## the reaction HI* + O* → OH* + I* on Rh(111)
harmonic transition-state theory on optB88-vdW//rev-vdW-DF2 results
remark: the same calculation in rev-vdW-DF2 missed its lab check on barriers
log₁₀(k_−1/s⁻¹), reverse step, per site with θ = 1 for each reacting adsorbate, T = 300 °C: -0.6

## N<sub>2</sub>H<sub>4</sub>* + F* -> NH<sub>2</sub>NH* + HF* on Ir (111)
harmonic transition-state theory on r²SCAN+rVV10//rev-vdW-DF2 results
remark: the same calculation in rev-vdW-DF2 missed its lab check on barriers
log₁₀(k_−1/s⁻¹), reverse step, per site with θ = 1 for each reacting adsorbate, T = 300 °C: 9.8

## dissociation of SiI<sub>4</sub>* into SiI<sub>3</sub>* and I* on the Si-terminated (112) surface of tetragonal MoSi<sub>2</sub> precovered with 7.3 Si/nm², supercell area of 1.24 nm²
harmonic transition-state theory on rev-vdW-DF2 results
remark: this method missed its lab check on clean surfaces' barriers; the surface itself rearranges; the layer rearranges into a lower form than its reference; the search may have missed a lower arrangement of the layer
log₁₀(k_−1/s⁻¹), reverse step, per site with θ = 1 for each reacting adsorbate, T = 300 °C: -1.3

## the reaction MoO2(NH)Cl2* + H* → MoO2(NH)Cl* + HCl* on Mo/N-terminated β-Mo2N(001)
harmonic transition-state theory on rev-vdW-DF2 results
remark: this method missed its lab check on barriers; the program warned about an electronic state; only an estimate, as no saddle converged
log₁₀(k_−1/s⁻¹), reverse step, per site with θ = 1 for each reacting adsorbate, T = 300 °C: 2.3

## HCOOH(a) → COOH(a) + H(a) on the Mo(110) surface with a preadsorbed fluorine density of 7.1 atoms/nm², supercell area of 1.12 nm²
harmonic transition-state theory on rev-vdW-DF2 results
remark: this method missed its lab check on clean surfaces' barriers; the barrier may be too high, as the path starts above the reactants' lowest state; the layer rearranges into a higher form than its reference, and a lower one may exist
log₁₀(k_−1/s⁻¹), reverse step, per site with θ = 1 for each reacting adsorbate, T = 300 °C: 6.8

## elementary step Ta(CH<sub>3</sub>)<sub>3</sub>Cl<sub>2</sub>* + * → Ta(CH<sub>3</sub>)<sub>3</sub>Cl* + Cl* on Al<sub>3</sub>Ta(110) with Al termination
harmonic transition-state theory on optB88-vdW//rev-vdW-DF2 results
remark: the same calculation in rev-vdW-DF2 missed its lab check on barriers
log₁₀(k_−1/s⁻¹), reverse step, per site with θ = 1 for each reacting adsorbate, T = 300 °C: -1.8
log₁₀ of the surface reaction probability per collision from the gas phase at 300 °C: -1.3

## the reaction CH2N* → CH2* + N* on Si-terminated CoSi2(111)
harmonic transition-state theory on optB88-vdW//rev-vdW-DF2 results
remark: the same calculation in rev-vdW-DF2 missed its lab check on barriers; the surface itself rearranges
log₁₀(k_−1/s⁻¹), reverse step, per site with θ = 1 for each reacting adsorbate, T = 300 °C: 3.0

## SiHN(CH<sub>3</sub>)<sub>2</sub>* dissociation to N(CH<sub>3</sub>)<sub>2</sub>* + SiH* on Si-terminated WSi<sub>2</sub>(112) (tetragonal phase)
harmonic transition-state theory on optB88-vdW//rev-vdW-DF2 results
remark: the same calculation in rev-vdW-DF2 missed its lab check on barriers
log₁₀(k_−1/s⁻¹), reverse step, per site with θ = 1 for each reacting adsorbate, T = 300 °C: 10.0

## elementary step SiBr<sub>4</sub>* + * → SiBr<sub>3</sub>* + Br* on Mo<sub>3</sub>Si(110) with Si termination
harmonic transition-state theory on RPBE//rev-vdW-DF2 results
remark: DFT didn't follow the whole path
log₁₀(k_−1/s⁻¹), reverse step, per site with θ = 1 for each reacting adsorbate, T = 300 °C: -1.2
log₁₀ of the surface reaction probability per collision from the gas phase at 300 °C: -9.7

## the reaction SiCl* + H* → HCl* + Si* on Co/Si-terminated CoSi(100) precovered with 16.2 Si per nm², 1.17 nm² cell
harmonic transition-state theory on optB88-vdW//rev-vdW-DF2 results
remark: the same calculation in rev-vdW-DF2 missed its lab check on clean surfaces' barriers; the surface itself rearranges; the layer rearranges into a lower form than its reference; the barrier may be far too high, as the path may not begin at the reactant's lowest pose; the layer is metastable
log₁₀(k_−1/s⁻¹), reverse step, per site with θ = 1 for each reacting adsorbate, T = 300 °C: 2.8

## W(C<sub>2</sub>H<sub>5</sub>)F<sub>5</sub>* + H* -> WF<sub>5</sub>* + C<sub>2</sub>H<sub>6</sub>* on W (110)
harmonic transition-state theory on rev-vdW-DF2 results
remark: this method missed its lab check on barriers; only an estimate, as no saddle converged; a reactant or product has no intact minimum
log₁₀(k_−1/s⁻¹), reverse step, per site with θ = 1 for each reacting adsorbate, T = 300 °C: 0.0

## the reaction Al(C2H5)3* + RhF6* → Al(C2H5)3F* + RhF5* on Al/Rh-terminated RhAl(110)
harmonic transition-state theory on rev-vdW-DF2 results
remark: this method missed its lab check on barriers; a bond is so stretched that an adsorbate may be little more than its pieces; the saddle is mainly another motion than the bond's breaking; further bonds break past the saddle
log₁₀(k_−1/s⁻¹), reverse step, per site with θ = 1 for each reacting adsorbate, T = 300 °C: -20.0

## elementary step HCO* + * → CH* + O* on TaSi<sub>2</sub>(10-12) with Si termination
harmonic transition-state theory on optB88-vdW//rev-vdW-DF2 results
remark: the same calculation in rev-vdW-DF2 missed its lab check on barriers; the surface itself rearranges
log₁₀(k_−1/s⁻¹), reverse step, per site with θ = 1 for each reacting adsorbate, T = 300 °C: -6.3

## SiCl<sub>2</sub>I* ⟶ SiClI* + Cl* at the Ni-terminated (100) facet of δ-phase Ni<sub>2</sub>Si (lattice constants b < a < c)
harmonic transition-state theory on rev-vdW-DF2 results
remark: this method missed its lab check on barriers; an adsorbate has partly split
log₁₀(k_−1/s⁻¹), reverse step, per site with θ = 1 for each reacting adsorbate, T = 300 °C: 7.5

## reaction CNH2* → NH2* + C* on Si-terminated HfSi(210) (axes b < c < a)
harmonic transition-state theory on r²SCAN+rVV10//rev-vdW-DF2 results
remark: the same calculation in rev-vdW-DF2 missed its lab check on barriers; the surface itself rearranges; a lower minimum than the products' lies just after the saddle
log₁₀(k_−1/s⁻¹), reverse step, per site with θ = 1 for each reacting adsorbate, T = 300 °C: 3.6

## surface reaction H<sub>2</sub>(ad) → 2 H(ad) on Ru(10-15) with coadsorbed C<sub>2</sub>H<sub>5</sub> (5.9 nm⁻²), supercell area of 1.35 nm²
harmonic transition-state theory on optB88-vdW//rev-vdW-DF2 results
remark: the same calculation in rev-vdW-DF2 missed its lab check on clean surfaces' barriers; the layer rearranges into a lower form than its reference; the barrier may be too high, as the path starts above the reactants' lowest state; counts from the reactant's rearranged layer; the top may be too high, as its layer is in a higher form than the reactant's; the search may have missed a lower arrangement of the layer
log₁₀(k_−1/s⁻¹), reverse step, per site with θ = 1 for each reacting adsorbate, T = 300 °C: 1.6

## reaction Ir(EtCp)(cod)* → Ir(cyclo[C(CHCH3)CHCHCHCH])(cod)* + H* on Al/Ir-terminated IrAl(110), cod: 1,5-cyclooctadiene
harmonic transition-state theory on RPBE//rev-vdW-DF2 results
log₁₀(k_−1/s⁻¹), reverse step, per site with θ = 1 for each reacting adsorbate, T = 300 °C: 4.2
log₁₀ of the surface reaction probability per collision from the gas phase at 300 °C: -17.2

## reaction HI* → H* + I* on Al-terminated θ-CuAl2(001) precovered with 13.7 O per nm², supercell area of 1.46 nm²
harmonic transition-state theory on RPBE//rev-vdW-DF2 results
remark: the surface itself rearranges; the layer rearranges into a lower form than its reference; the layer has a lower arrangement that the search missed; the barrier may be far too high, as the path may not begin at the reactant's lowest pose; the saddle has no imaginary mode on a rigid slab; counts from the reactant's rearranged layer; the top may be too high, as its layer is in a higher form than the reactant's; may include a further rebuilding of the surface; the saddle is mainly another motion than the bond's breaking
log₁₀(k_−1/s⁻¹), reverse step, per site with θ = 1 for each reacting adsorbate, T = 300 °C: -21.9

## surface step NbI<sub>5</sub>* + SiI<sub>3</sub>* → NbI<sub>4</sub>* + SiI<sub>4</sub>* on the silicon-terminated (10-12) face of NbSi<sub>2</sub>
harmonic transition-state theory on optB88-vdW//rev-vdW-DF2 results
remark: the same calculation in rev-vdW-DF2 missed its lab check on barriers; the surface itself rearranges; close to its periodic image, so may depend on the cell's size; further bonds break past the saddle
log₁₀(k_−1/s⁻¹), reverse step, per site with θ = 1 for each reacting adsorbate, T = 300 °C: 10.0

## CH(ads) → C(ads) + H(ads) on NiSi(111) with Ni/Si termination
harmonic transition-state theory on rev-vdW-DF2 results
remark: this method missed its lab check on barriers; the surface itself rearranges
log₁₀(k_−1/s⁻¹), reverse step, per site with θ = 1 for each reacting adsorbate, T = 300 °C: 2.1

## surface reaction SiI<sub>3</sub>CH<sub>3</sub>_ads → CH<sub>3</sub>_ads + SiI<sub>3</sub>_ads on C54 TiSi<sub>2</sub>(111), Si termination
harmonic transition-state theory on RPBE//rev-vdW-DF2 results
remark: only an estimate, as no saddle converged
log₁₀(k_−1/s⁻¹), reverse step, per site with θ = 1 for each reacting adsorbate, T = 300 °C: -0.4
log₁₀ of the surface reaction probability per collision from the gas phase at 300 °C: -19.7

## reaction Ti(N(CH3)2)2(NH2)Cl* → Ti(N(CH3)2)2(NH2)* + Cl* on N/Ti-terminated TiN(100)
harmonic transition-state theory on r²SCAN+rVV10//rev-vdW-DF2 results
remark: the same calculation in rev-vdW-DF2 missed its lab check on barriers; a lower minimum than the products' lies just after the saddle
log₁₀(k_−1/s⁻¹), reverse step, per site with θ = 1 for each reacting adsorbate, T = 300 °C: 12.3

## HCOOH(ads) → COOH(ads) + H(ads) on the Cu(111) surface
harmonic transition-state theory on RPBE//rev-vdW-DF2 results
log₁₀(k_−1/s⁻¹), reverse step, per site with θ = 1 for each reacting adsorbate, T = 300 °C: 6.5
log₁₀ of the surface reaction probability per collision from the gas phase at 300 °C: -15.5

## the reaction Co(CO)(NO)* → Co(CO)* + NO* on Co(0001)
harmonic transition-state theory on rev-vdW-DF2 results
remark: this method missed its lab check on barriers
log₁₀(k_−1/s⁻¹), reverse step, per site with θ = 1 for each reacting adsorbate, T = 300 °C: 11.2